Calculated properties

| Compound | Symmetry | System | Functional | Remark | Result | observed |
|---|---|---|---|---|---|---|
| TaV7 | I4/mmm, no. 139 | - | HISS | - | density of states within about 0.2 eV of the Fermi level 1.056 states/eV per atom | - |
| YSc2Al2N5 | C2/m, no. 12 | - | DFT (PBEsol) | - | hole mass (harmonic mean over directions) 0.459 m_e | - |
| zinc metagermanate ilmenite | - | - | MS-B86bl | - | calculated band gap 2.76 eV | - |
| Ca3AsClBr2 | P4/mmm, no. 123 | - | optB88-vdW | - | formation energy -2.23 eV/atom | - |
| Hg5S3Se2 | Cm, no. 8 | - | Stillinger-Weber (force field) | without LO-TO splitting | highest zone-center phonon frequency 344 cm-1 | - |
| rhombohedral bismuth | - | under +2.25% shear between [1-100] and [11-20] | r2SCAN meta-GGA | - | mean distance to the nearest neighbour 3.070 Å; shortest distance from Bi to its first shell of neighbours 3.070 Å; longest distance from Bi to its first shell of neighbours 3.662 Å | - |
| Zr3Pt4As4 | I-42m, no. 121 | - | DFT-LDA | - | volume 20.3 Å³/atom | - |
| BaSr3O3 | Imm2 | -1% biaxial strain in the (001) plane | PBEsol+D3(BJ) | - | hole mass (harmonic mean over directions) 0.544 m_e | - |
| TiMoMn4 | F-43m | - | MACE-MPA-0 (machine-learned potential) | - | shear modulus (Hill average) 62.36 GPa; Young's modulus (Hill average) 168.6 GPa; elastic constant C11 262.0 GPa; elastic constant C12 153.4 GPa; elastic constant C44 68.39 GPa; Poisson's ratio (Hill average) 0.352 | - |
| FeAlGe | I4mm, no. 107 | - | HSE06 hybrid DFT | - | formation energy 0.09 eV/atom | - |
| BaSrZn2Sn2 | P-3m1, no. 164 | - | PET-OMat-S (machine-learned potential) | - | formation energy -0.52 eV/atom | - |
| Ca2MgRhO6 | R-3, no. 148 | -3.6% biaxial strain parallel to (0001) | r2SCAN meta-GGA | not the ground state | volume 11.0 Å³/atom | - |
| MgLaCu2 | Fm-3m, no. 225 | - | r2SCAN meta-GGA | - | density of states within about 0.2 eV of the Fermi level 0.814 states/eV per atom; mean Fermi velocity 4.146 10⁵ m/s | - |
| Mn3Si | P63/mmc | on the lattice of Mn3Ge | DFT-LDA | - | density of states within about 0.2 eV of the Fermi level 1.631 states/eV per atom; spin polarisation near the Fermi level 24.51 %; largest spin moment on one atom 0.605 μB | unstrained Mn3Si (DO3, Fm-3m): ordered moment = 0.19 μB (for Mn, A,C site) |
| LiLuNiPb | F-43m, no. 216 | +1.5% biaxial strain parallel to (001) | r2SCAN meta-GGA | - | mean electron effective mass 0.64 m_e | - |
| Ni3Au2AgSb2 | Amm2 | - | PET-OMat-S (machine-learned potential) | - | formation energy 0.09 eV/atom | - |